{"compound": "Sr2WO5", "space_group": "Pnma", "method": "r²SCAN", "percentage lattice strain Δa/a at 1% volume dilatation": 0.47, "per cent change in b-axis length for a unit-cell volume change of 1 per cent": 0.28, "percent change in lattice parameter c per 1% change in volume": 0.25}